Formula; Symmetry; Theory; Result
Cu2RhTeO6; P-1, triclinic; r2SCAN+U; "avg. Bader vol. (Cu) 12.3 Å³; avg. Bader vol. (Rh) 12.1 Å³; avg. Bader vol. (Te) 9.6 Å³; avg. Bader vol. (O) 12.9 Å³"
K3B3O4(OH)4·2H2O; Cmc21; DFT-r2SCAN; "avg. Bader vol. (K) 19.3 Å³; avg. Bader vol. (H) 1.7 Å³; avg. Bader vol. (B) 1.4 Å³; avg. Bader vol. (O) 16.0 Å³"
TaVC2; R-3m, rhombohedral; DFT-r2SCAN; "avg. Bader vol. (Ta) 10.3 Å³; avg. Bader vol. (V) 7.8 Å³; avg. Bader vol. (C) 11.2 Å³"
LaYCuZn; P4mm, tetragonal; DFT-r2SCAN; "avg. Bader vol. (La) 25.1 Å³; avg. Bader vol. (Y) 17.1 Å³; avg. Bader vol. (Cu) 25.1 Å³; avg. Bader vol. (Zn) 26.5 Å³"